{"compound": "Si-terminated PtSi(011) slab (axes b < a < c) carrying adsorbed SiCl2SiCl3", "method": "rev-vdW-DF2", "d_min(Si_ads-Si_surf) [Å]": 2.35, "longest Cl–Si bond in the adsorbed species [Å]": 2.07, "Si-Si bond length of the adsorbed species [Å]": 2.36}
{"compound": "SiClF adsorbed on Ni/Si-terminated NiSi(010) (axes b < a < c)", "method": "rev-vdW-DF2", "d_min(Si_ads-Si_surf) [Å]": 2.33, "d(Cl_ads–Ni_surf), shortest [Å]": 2.46, "intra-adsorbate F–Si bond length [Å]": 1.61, "intra-adsorbate Si–Cl bond length [Å]": 2.15}